Simulation summary

crystal & space group & case & experimental value & theory & remark & result \\
\hline
Pt3Se10Zr2 & C2/m & 2D form, 1 monolayer & - & HSE06+D3(BJ) & - & E_vac − E_CBM 4.4 eV \\
In2Al2P3As & P3m1 & neutral Al vacancy (next to 1 As and 3 P), 32-atom cell, from the pure elements & - & SOGGA & doubtful: it includes the strain energy of another functional's geometry & ΔE_f 4.4 eV \\
Hg2InRbTe4 & I222 & neutral rubidium vacancy (VRb), cell size N_atoms = 32 & - & HSE06 & - & computed largest spacing between adjacent energy levels near the Fermi level 1.637 eV; maximum atom-resolved spin moment 0.069 μ_B \\
Zr2PtGa3 & P63/mmc & neutral B interstitial, 36-atom cell, from the pure elements & - & optB88-vdW & doubtful: it includes the strain energy of another functional's geometry & ΔE_f 1.9 eV \\
A15 GeV3 & Pm-3n & - & - & HSE12s & - & electronic DOS in a window of about ±0.4 eV centered on the Fermi energy 0.892 states/eV per atom \\
selenium monosulfide (SeS) & P212121 & arsenic substituting for sulfur (AsS) (site 2 of 2), 1 out of 16 & - & r²SCAN+D3(BJ)-ATM & doubtful: it includes the strain energy of another functional's geometry & substitution energy 0.6 eV \\
AlLa2Si & Pmc21 & (010) surface, film 12.1 angstroms in thickness & - & HSE06 & - & computed energy gap 0.0 eV \\
CsRb2S2Se2Ta & Fmm2 & - & - & MS0 & - & computed energy gap 2.9 eV \\
SrRu2O6 & P-31m & F substituting for O, 1 in 18 & - & r2SCAN & - & unit-cell parameter a 5.216 Å; c-axis length 5.321 Å; mean distance between the dopant and its 2 nearest neighbours 2.129 Å; per-atom volume change ΔV/V_0 2.093 % \\
GaInLa3Pt3Sn & Pm & - & - & BEEF-vdW & - & E_f -1.0 eV atom⁻¹ \\
GeRh4TiZn2 & P4/mmm & neutral titanium antisite on the rhodium site (TiRh), 32-atom simulation cell, with respect to the elemental phases & - & PBEsol & - & ΔE_f 1.4 eV \\
Ru4VZr5 & P4/mmm & (101) surface, film 12.7 angstroms in thickness & - & r2SCAN & doubtful & surface energy σ 2.3 J/m^2 \\
Ac2MgO4 & I4/mmm & (100) surface, film 9.8 angstroms in thickness & - & LDA & - & VBM depth below vacuum 4.1 eV \\
hexagonal GST-147 & - & platinum substituting for antimony (PtSb) (site 1 of 2), 1 out of 16 & - & mBEEF & doubtful: it includes the strain energy of another functional's geometry & substitution energy 0.2 eV \\
CrRu2 & P63/mmc & - & - & PET-OMat-S (machine-learned potential) & - & lowest ω_opt(Γ) (< 0 if imaginary) 139.0 cm⁻¹ \\
CoGa2Ir & Fm-3m & palladium substituting for iridium (PdIr), 1 out of 8 & - & r2SCAN & - & electronic DOS in a window of about ±0.4 eV centered on the Fermi energy 0.358 states/eV per atom; spin polarisation near the Fermi level 16.58 %; maximum atom-resolved spin moment 1.116 μ_B \\
Al2CuNi & Fm-3m & (110) surface, film 4.1 angstroms in thickness & - & PBEsol & - & electronic DOS in a window of about ±0.2 eV centered on the Fermi energy 0.342 states/eV per atom \\
Cu2NbZn3 & P4/mmm & tin substituting for zinc (SnZn) (14-fold site), 1 out of 12 & - & PBEsol & - & electronic DOS in a window of about ±0.4 eV centered on the Fermi energy 0.344 states/eV per atom \\
ordered NaCl0.8Br0.2 & C2/m & (110) surface, film 11.4 angstroms in thickness & - & PBEsol & - & VBM depth below vacuum 6.3 eV \\
Cu2PdSc2 & P4/mbm & (101) surface, film 12.3 angstroms in thickness & - & PET-OMat-S (machine-learned potential) & - & surface energy σ 1.3 J/m^2 \\
Hf5C4N & I4/m & (001) surface, 9.2 Å film & - & r2SCAN & - & work function Φ 3.5 eV \\
AuPd9Sn2 & P4/mmm & neutral palladium vacancy (VPd) (site 2 of 4), cell size N_atoms = 24 & - & r2SCAN & - & electronic DOS in a window of about ±0.4 eV centered on the Fermi energy 0.718 states/eV per atom \\
AlCoPt2 & P4/mmm & neutral cobalt vacancy (VCo), cell size N_atoms = 32 & - & PBEsol & - & electronic DOS in a window of about ±0.4 eV centered on the Fermi energy 0.984 states/eV per atom; spin polarisation near the Fermi level -54.46 %; total magnetic moment per cell 12.48 μ_B; maximum atom-resolved spin moment 1.717 μ_B \\
tin monosulfide (SnS) & P4/m & tellurium substituting for sulfur (TeS) (site 1 of 2), 1 out of 16 & undoped SnS (orthorhombic, Pnma): band gap 1.09 eV (300 K, direct) & HSE12+SOC & - & computed largest spacing between adjacent energy levels near the Fermi level 0.983 eV; computed energy gap between occupied and unoccupied states 0.983 eV \\